First-principles data

With r2SCAN+rVV10, we obtain for a slab model of the tetragonal HfO$_2$ (112) surface (P42/nmc, free-standing, 8 cation layers) (orientation given in the axes of a 3.6 × 3.6 × 5.2 Å cell, both faces clean) (remark: not checked against measurements; it may have no barrier to the lower form; only metastable) an effective coordination number in cation layer 1, counted from the surface with the higher vacuum level of 5.1, an effective coordination number in cation layer 2, counted from the surface with the higher vacuum level of 6.6, an effective coordination number in cation layer 3, counted from the surface with the higher vacuum level of 6.6, an effective coordination number in cation layer 4, counted from the surface with the higher vacuum level of 7.0, an effective coordination number in cation layer 5, counted from the surface with the higher vacuum level of 7.0 and an effective coordination number in cation layer 6, counted from the surface with the higher vacuum level of 6.6.

Calculations on a free-standing (010) slab of monoclinic (P21/c) ZrO$_2$ with 4 cation layers (clean slab) with r2SCAN+rVV10 (remark: not checked against measurements; the film left that phase as it relaxed, and what it became depends on the search) yield an effective coordination number in cation layer 1 from the surface, averaged over both faces of 5.2 and an effective coordination number in cation layer 2 from the surface, averaged over both faces of 6.2.